Computed values

| Compound | Symmetry | Theory | Shortest distance from Mg to its first shell of neighbours [Å] | Longest distance from Mg to its first shell of neighbours [Å] |
|---|---|---|---|---|
| Mg$_{5}$ZnO$_{6}$ | C2/m, no. 12 | GGA-PBEsol | 2.093 | 2.116 |